Computed values

Ni, Si–vacancy pair (Si_Ni–V_Ni), most stable configuration on the diffusion path
functional: RPBE
on-site magnetic moment of the solute: -0.1 Bohr magnetons
defect-induced change in total magnetic moment: -3.1 Bohr magnetons